Computed values

| crystal | system | functional | remark | min. Co-Cu interatomic distance, d_min [Å] | Bader charge of the Co solute [e] | normal expansion relative to the clean grain boundary [Å] | magnetic moment of the Co solute [μ_B] |
|---|---|---|---|---|---|---|---|
| cobalt at the Σ13 (320) symmetric tilt boundary about the [001] axis in fcc copper | Cu-site substitution, solute areal density 1.45 nm⁻² | r2SCAN | the solute's site lies off the boundary plane | 2.64 | 0.26 | 0.01 | 1.95 |